Computed values

## IrRhAl4 (space group C2/m), (010) surface, 7.1 Å film
DFT (r2SCAN) results
surface formation energy: 2.26 J/m2

## YGa3Al2 (space group P-3m1), (11-20) surface plane, 4.5 Å film
vdW-DF-C09 results
remark: doubtful: it includes the strain energy of another functional's geometry
surface formation energy: 1.16 J/m2

## KRhTe2 (space group P-3m1), (10-10) surface plane, 17.7 Å film
TM results
remark: doubtful: it includes the strain energy of another functional's geometry
surface formation energy: 0.53 J/m2

## Ca5MgS6 (space group C2/m), (010) surface plane, 17.7 Å film
DFT (r2SCAN) results
surface formation energy: 1.01 J/m2

## ScSe2 (space group C2/m), (001) surface plane, 5.2 Å film
DFT (LDA) results
remark: doubtful: it includes the strain energy of another functional's geometry
surface formation energy: 0.36 J/m2

## Ta3Al2C (space group P4132), (001) surface plane, 5.3 Å film
DFT-PBEsol results
surface formation energy: 3.05 J/m2

## NiCu4 (space group I4/m), (110) surface plane, 4.0 Å film
PET-OMat-S (machine-learned potential) results
surface formation energy: 1.82 J/m2

## CoCu2 (space group P2/m), (001) surface plane, 18.5 Å film
DFT-PBEsol results
surface formation energy: 2.18 J/m2

## Rb2PuCl6 (space group P-3m1), (10-10) surface plane, 6.3 Å film
SevenNet-0 (machine-learned potential) results
surface formation energy: 0.08 J/m2

## antipolar orthorhombic ZrO2, (010) surface plane, 15.1 Å film
r²SCAN+rVV10 results
remark: doubtful: it includes the strain energy of another functional's geometry
surface formation energy: 2.14 J/m2
expt.: ZrO2 (phase not stated): mean surface energy = 0.6 J/m²

## Co2ZnAl3 (space group P4/mmm), (110) surface plane, 6.1 Å film
SevenNet-0 (machine-learned potential) results
surface formation energy: 1.56 J/m2

## Sr3In2P4 (space group Pnnm), (001) surface, 4.3 Å film
DFT-PBEsol results
surface formation energy: 0.78 J/m2

## VS (space group Pnma), (110) surface plane, 4.1 Å film
DFT-PBEsol results
surface formation energy: 1.40 J/m2

## Sr2P (space group Fd-3m), (110) surface plane, 11.0 Å film
MS-B86bl results
remark: doubtful: it includes the strain energy of another functional's geometry
surface formation energy: 0.62 J/m2

## ScPd4As2 (space group P42/mnm), (001) surface plane, 4.0 Å film
hybrid DFT (HSE06) results
remark: doubtful: it includes the strain energy of another functional's geometry
surface formation energy: 1.16 J/m2

## Co2PtNi8 (space group C2/m), (100) surface plane, 12.3 Å film
HISS results
remark: doubtful: it includes the strain energy of another functional's geometry
surface formation energy: 1.05 J/m2

## CdTe (space group Pnma), (001) surface plane, 15.3 Å film
SevenNet-0+D3(BJ) (machine-learned potential) results
surface formation energy: 0.38 J/m2

## CaLa2Ag6 (space group P6/mmm), (10-10) surface plane, 21.4 Å film
PET-OMat-S (machine-learned potential) results
surface formation energy: 0.79 J/m2

## MgLaY (space group I4mm), (100) surface plane, 9.4 Å film
hybrid DFT (HSE06) results
remark: doubtful: it includes the strain energy of another functional's geometry
surface formation energy: 0.85 J/m2

## 4H hexagonal Ag, (11-20) surface plane, 5.7 Å film
EAM (force field) results
surface formation energy: 1.07 J/m2
expt.: Ag (Fm-3m): mean surface energy = 1.1 J/m² (at the melting point)

## Ca3Ag2F8 (space group P2/m), (100) surface plane, 13.3 Å film
DFT (r2SCAN) results
surface formation energy: 0.34 J/m2

## Au2CuZn4 (space group R-3m), (0001) surface plane, 20.4 Å film
DFT-PBEsol results
surface formation energy: 0.93 J/m2

## AuCu2In4 (space group C2/m), (100) surface, 3.6 Å film
DFT (LDA) results
surface formation energy: 1.20 J/m2

## ordered Hf0.5Ti0.5N (space group P63/mmc), (11-20) surface plane, 7.7 Å film
DFT-PBEsol results
surface formation energy: 2.92 J/m2